Q: What does PET-OMAD-S (machine-learned potential) give for titanium tantalum niobium nitride (Ti3Ta2Nb2N7) [No. 160] (under an applied pressure of 6 GPa)?
A: The average volume per atom is 9.8 Å³ per atom.

Q: What does GGA-PBEsol give for Sc3Ga2AlN6 [Cm]?
A: The calculated VBM–CBM gap is 2.69 eV.

Task: estimate the GGA-PBE result for indium gallium scandium arsenide (InGaScAs3) [No. 156].
Answer: average volume per atom 27.4 Å³ per atom

Task: estimate the HSE06@PBE result for LiAlS2 [Pmmm].
Answer: calculated E_g^dir 1.531 eV